Calculated properties

gaseous CHF2CF2CHF2 (name: 1,1,2,2,3,3-hexafluoropropane) was studied in r2SCAN-D4//ωB97X-D3(BJ), where its adiabatic ionization energy (AIE) equals 11.01 eV.